First-principles data

SrMgCu$_2$Ge$_2$ (space group P$\bar{3}$m1, #164) by PET-OMAD-S (machine-learned potential) => bulk modulus 66 GPa